Simulation summary

Within rev-vdW-DF2, a 6-atom Cu cluster on bare Si0.5Ge0.5(100), with buckled dimers (p(2×2)) (best structure from the search, no reaction with the substrate) (remark: the same calculation in r2SCAN+rVV10 missed its lab check; an atom lies within the surface; rests on an intact structure that is metastable against reacting with the surface; a cluster reacted with the surface in this method) is found to have an energy to detach one atom as an isolated adatom of 0.80 eV.
a 3-atom Ta cluster on bare Ti-terminated TiN(111) (best structure from the search, no reaction with the substrate) was studied in DFT-PBEsol (remark: the same calculation in r2SCAN+rVV10 missed its lab check; includes a change of the slab's own moment; the program warned about an electronic state; the slab's magnetism may be an artefact), where its energy to detach one atom as an isolated adatom equals 1.50 eV.
Within RPBE, silver cluster (n = 6) on a bare TaN(100) substrate in the distorted cubic phase (best structure from the search, no reaction with the substrate) (remark: the same calculation in r2SCAN+rVV10 missed its lab check; a larger cell may hold a lower, longer shape; a soft, vacancy-free slab, unlike the real crystal) is found to have an energy to detach one atom as an isolated adatom of 0.51 eV.
a supported Cu_6 cluster on surface-fluorinated α-Al₂O₃(0001) carrying 15.3 bridge-bonded F atoms/nm² (best structure from the search, no reaction with the substrate) was studied in DFT-PBEsol (remark: the same calculation in r2SCAN+rVV10 missed its lab check; the program warned about an electronic state), where its energy to detach one atom as an isolated adatom equals 3.14 eV.
Within DFT-PBEsol, graphene-supported Mo_3 cluster (best structure from the search, no reaction with the substrate) (remark: the same calculation in r2SCAN+rVV10 missed its lab check; the program warned about an electronic state) is found to have an energy to detach one atom as an isolated adatom of 4.20 eV.
Within DFT-PBEsol, a 3-atom Ta cluster on a free monolayer of MoS2, with one top S in 16 missing (lowest form found, unreacted with the surface) (remark: the same calculation in r2SCAN+rVV10 missed its lab check; each separated part has a vacancy of its own; rests on an intact structure that is metastable against reacting with the surface; the program warned about an electronic state; the flat form isn't level) is found to have an energy to detach one atom as an isolated adatom of -0.15 eV.
Rh(111)-supported Mo5 cluster (best structure from the search, no reaction with the substrate) was studied in r²SCAN+rVV10 (remark: this method missed its lab check; rests on an intact structure that is metastable against reacting with the surface; the slab's magnetism may be an artefact), where its energy to detach one atom as an isolated adatom equals 0.59 eV.
a 6-atom Nb cluster on monolayer WSe2 (lowest form found, unreacted with the surface) was studied in DFT-PBEsol (remark: the same calculation in r2SCAN+rVV10 missed its lab check; the program warned about an electronic state), where its energy to detach one atom as an isolated adatom equals 3.87 eV and its binding energy per atom against free atoms (positive if bound) equals 5.24 eV.
Ru(0001)-supported Sb5 cluster (best structure from the search, no reaction with the substrate) was studied in RPBE (remark: the same calculation in r2SCAN+rVV10 missed its lab check; a larger cell may hold a lower, longer shape), where its energy to detach one atom as an isolated adatom equals -0.11 eV.
Within r²SCAN+rVV10, Cu(111)-supported Pd5 cluster (best structure from the search, no reaction with the substrate) (remark: this method missed its lab check; a larger cell may hold a lower, longer shape) is found to have an energy to detach one atom as an isolated adatom of 0.69 eV.
Ti(0001)-supported Ir6 cluster (best structure from the search, no reaction with the substrate) was studied in r²SCAN+rVV10 (remark: this method missed its lab check; a larger cell may hold a lower, longer shape; the slab's magnetism may be an artefact), where its energy to detach one atom as an isolated adatom equals 0.33 eV.
a 4-atom rhodium cluster supported on bare β-Mo₂N(001) (best structure from the search, no reaction with the substrate) was studied in RPBE (remark: the same calculation in r2SCAN+rVV10 missed its lab check; rests on an intact structure that is metastable against reacting with the surface), where its energy to detach one atom as an isolated adatom equals 0.21 eV and its energy to split into adsorbed clusters of 2 and 2 atoms equals 1.23 eV.
a 5-atom Ir cluster on Ir(111) (lowest form found, unreacted with the surface) was studied in r²SCAN+rVV10 (remark: this method missed its lab check; a larger cell may hold a lower, longer shape), where its energy to detach one atom as an isolated adatom equals 1.59 eV.
Within DFT-PBEsol, Ti_4/ML-WS₂ (ML = monolayer) (best structure from the search, no reaction with the substrate) (remark: the same calculation in r2SCAN+rVV10 missed its lab check; rests on an intact structure that is metastable against reacting with the surface) is found to have an energy to detach one atom as an isolated adatom of 1.15 eV and an energy to split into adsorbed clusters of 2 and 2 atoms of 2.99 eV.
Within rev-vdW-DF2, Ru_3 supported on α-cristobalite SiO₂(101) with Si-CH₃ groups at a coverage of 4.9 nm⁻² (best structure from the search, no reaction with the substrate) (remark: the same calculation in r2SCAN+rVV10 missed its lab check; may include a change of the surface itself; rests on an intact structure that is metastable against reacting with the surface) is found to have an energy to detach one atom as an isolated adatom of 3.51 eV.
Ti_3 on fully CH₃-terminated Si(111) (one CH₃ on each top Si atom) (best structure from the search, no reaction with the substrate) was studied in rev-vdW-DF2 (remark: the same calculation in r2SCAN+rVV10 missed its lab check; an atom lies within the surface; may include a change of the surface itself; includes the cost of raising sunken adatoms to the surface; rests on an intact structure that is metastable against reacting with the surface), where its energy to detach one atom as an isolated adatom equals -0.11 eV.
Ta4 cluster adsorbed on clean TiC(100) (best structure from the search, no reaction with the substrate) was studied in r²SCAN+rVV10 (remark: this method missed its lab check; rests on an intact structure that is metastable against reacting with the surface), where its energy to detach one atom as an isolated adatom equals 2.05 eV.
a 5-atom Cu cluster on bare α-MoO3(010) (lowest form found, unreacted with the surface) was studied in r²SCAN+rVV10 (remark: this method missed its lab check; may include a change of the surface itself; an atom lies within the surface; the program warned about an electronic state), where its energy to detach one atom as an isolated adatom equals -0.43 eV.